Simulation summary

1T-HfTe₂ (space group P3̄m1), ε_[112̄0] = +1.6%, uniaxial | LDA | atomic volume: 27.6 Å³/atom
InSb4Te7 (space group P-3m1) | optPBE-vdW | atomic volume: 33.9 Å³/atom
MgCd₂Te₃ (space group P3m1) | WC | atomic volume: 33.7 Å³/atom
Sc₄CoRu₃C₈ (space group I4̄2m), under 3 GPa pressure | HSE06 | atomic volume: 11.0 Å³/atom